Task: estimate the r2SCAN + T-matrix and Boltzmann transport result for Hf_{C} in 4H-SiC (space group #186) (4H polytype, hexagonal (h) C site, neutral, Hf relaxed off the site, like an interstitial beside a vacancy, averaged over directions) (remark: this method missed its lab check; rough, as it's largely extrapolated to long waves).
Answer: phonon heat conductivity for 1 × 10²¹ defects per cubic centimeter at 300 K 27.9 W/m-K